Formula & System & Functional & Remark & Initial-state Ga 1s binding-energy shift (relative to its element's mean in the defect-free film) [eV] & Initial-state Ga 1s binding-energy shift (relative to the same atom without the defect) [eV] \\
\hline
amorphous InGaZnO4 of low density (5.24 g/cm³) & Ga atom (bonded to 4 O; 2.47 Å from the defect) at interstitial H (charge +1; as a hydroxyl; nearest metals Ga at 2.5 Å, Ga at 2.6 Å, Zn at 2.6 Å, In at 2.7 Å and Ga at 2.9 Å) & r2SCAN & not checked against measurements; a learned potential made the glass; without the cell's charged background, about 0.2 eV higher per unit of positive charge; with the core hole its sign may differ & 0.28 & 0.19 \\